First-principles data

1. bare TiN(100) surface, reaction [C5H7O2]* + MoF6 → F* + [C5H7O2]MoF5* at a full inhibitor layer of acetylacetone (enol) (bound by Hacac → C5H7O2* + ½ H2; 3.4 per nm²), 1.78 nm² supercell, gas pressure 10 Pa: transition-state theory on rev-vdW-DF2//r2SCAN+rVV10 (remark: not checked against measurements; each molecule is taken to wait as the bound ion; from a constrained structure, not a true saddle; its electronic state is in doubt; the adsorbed precursor is ionized, so this holds only at about one per cell; the final products' energy is unknown; with estimated vibrations) log₁₀ of the net reaction rate per surface site (s⁻¹) at 250 °C, side reactions ignored -19.8, log₁₀ of the net reaction rate per surface site (s⁻¹) at 400 °C, side reactions ignored -13.1, log₁₀ of the net reaction rate per surface site (s⁻¹) at 550 °C, side reactions ignored -10.2
2. bare (111) face of copper, reaction Ru(chd)(CO)3 → Ru(chd)(CO)2* + CO* (Ru(chd)(CO)3 = tricarbonyl(1,3-cyclohexadiene)ruthenium) at a full inhibitor layer of butanethiol (bound by BuSH → C4H9S* + ½ H2; 6.1 per nm²), less one molecule per cell,, 1.48 nm² supercell, gas pressure 10 Pa: transition-state theory on r2SCAN+rVV10 (remark: not checked against measurements; the product can fall back, so it assumes a further step that takes 1 s; with estimated vibrations) log₁₀ of the net reaction rate per surface site (s⁻¹) at 150 °C, side reactions ignored -35.5, log₁₀ of the net reaction rate per surface site (s⁻¹) at 250 °C, side reactions ignored -31.5, log₁₀ of the net reaction rate per surface site (s⁻¹) at 350 °C, side reactions ignored -28.7
3. bare (0001) face of ruthenium, reaction MeSO3H → CH3O3S* + H* (by C-H scission; MeSO3H = methanesulfonic acid), 1.01 nm² supercell, gas pressure 10 Pa: transition-state theory on r2SCAN+rVV10 (remark: this method missed its lab check on sticking probabilities; a lower, reacted state exists; assumes that the H is carried off; with estimated vibrations) log₁₀ of the net reaction rate per surface site (s⁻¹) at 150 °C, side reactions ignored 4.4, log₁₀ of the net reaction rate per surface site (s⁻¹) at 250 °C, side reactions ignored 4.4, log₁₀ of the net reaction rate per surface site (s⁻¹) at 350 °C, side reactions ignored 4.3, log₁₀ of the net reaction rate per surface site (s⁻¹) at 450 °C, side reactions ignored 4.0
4. Cl-terminated α-cristobalite SiO₂(101) (4.9 Cl/nm²), reaction Cl* + RuO4 → RuO4Cl* (bound by one of its O in the place of that Cl), 1.63 nm² supercell, gas pressure 10 Pa: transition-state theory on ωB97M-V//r2SCAN+rVV10 (remark: r2SCAN+rVV10 missed its lab check on sticking probabilities; its electronic state is in doubt; the product can fall back, so it assumes a further step that takes 1 s) log₁₀ of the net reaction rate per surface site (s⁻¹) at 150 °C, side reactions ignored -17.9, log₁₀ of the net reaction rate per surface site (s⁻¹) at 250 °C, side reactions ignored -16.8, log₁₀ of the net reaction rate per surface site (s⁻¹) at 350 °C, side reactions ignored -16.0, log₁₀ of the net reaction rate per surface site (s⁻¹) at 450 °C, side reactions ignored -15.5
5. amorphous HfO2 with 6.7 OH per nm², reaction O-H* + HfCl4 → O-HfCl3* + HCl at a full inhibitor layer of butyltrihydroxysilane (bound by Si(nBu)(OH)3 + OH* → SiC4H11O3* + H2O; 4.2 per nm²), less one molecule per cell,, 1.19 nm² cell, gas at 10 Pa: transition-state theory on HSE06-D3(BJ)//r2SCAN+rVV10 (remark: not checked against measurements; from a constrained structure, not a true saddle; one patch of a glass that a learned potential made; the reference layer relaxed to a lower form; the separated products may be too high; with estimated vibrations) log₁₀ of the net reaction rate per surface site (s⁻¹) at 150 °C, side reactions ignored -1.8, log₁₀ of the net reaction rate per surface site (s⁻¹) at 250 °C, side reactions ignored 0.9, log₁₀ of the net reaction rate per surface site (s⁻¹) at 350 °C, side reactions ignored 2.6
6. bare W(110), reaction Ru(tmm)(CO)3 → C7H5O3Ru* + H* (by C-H scission; Ru(tmm)(CO)3 = tricarbonyl(trimethylenemethane)ruthenium) at a full inhibitor layer of acetylacetone (enol) (bound by Hacac → C5H7O2* + ½ H2; 2.7 per nm²), 1.48 nm² cell, gas at 10 Pa: transition-state theory on r2SCAN+rVV10 (remark: not checked against measurements; an unconfirmed saddle; assumes that the H is carried off; the top may be a constrained point on the way into the layer; with estimated vibrations) log₁₀ of the net reaction rate per surface site (s⁻¹) at 150 °C, side reactions ignored -24.8, log₁₀ of the net reaction rate per surface site (s⁻¹) at 250 °C, side reactions ignored -20.7, log₁₀ of the net reaction rate per surface site (s⁻¹) at 350 °C, side reactions ignored -17.9